Formula; Space group; System; Method; Theoretical band gap E_g [eV]
Pd2In; #227; -; N12-SX; 0.0
RbTaF3; #221; biaxially strained by -0.75% in the (001) plane; r2SCAN+SOC; 0.0
ThTeF2; #59; -; revM06; 3.7
Si5CGe4; R3m; -; PBEsol; 0.0
NbTa2W3; #123; -; r2SCAN+SOC; 0.0
Al2BP2As; I-4m2; -0.8% biaxial strain in the (001) plane; HSE06; 1.5
Hf3TiC4; P4/mmm; -; HSE06; 0.0
Li2HfCl6; P-31m; -; DD-r2SCANH; 7.3